Computed values

Calculations on a neutral Ni-site vacancy in shandite-type Ni3S2Sn2 (Ni-rich) with r²SCAN yield a unrelaxed formation energy of 0.73 eV and a change of net moment of 0.0 μB.